First-principles data

LaSiI [P-3m1]
functional: r2SCAN meta-GGA
width of the photon-energy interval showing hyperbolic behaviour: 1.08 eV
CIE 1976 a,b chroma: 9
L*: 61
a*: 8
color coordinate b*: 5
minimum plasma energy over polarizations: 0.30 eV

SrCuPF [P4/nmm]
functional: r²SCAN+rVV10, for the best-conducting or the mean polarisation
energy of the lowest-lying plasmon mode for the most conducting or the mean polarization: 1.75 eV

nickel gallium germanide Ni₃Ga₅Ge [P3m1], spin-orbit: if heavy
functional: linear response in r²SCAN
λe-ph: 0.41

lanthanum telluride La₇Te₈ [Fm3̄m]
functional: r2SCAN meta-GGA
logarithmic average phonon frequency ω_log in r2SCAN: 9.6 meV
λep⟨(ħω)²⟩: 34 meV²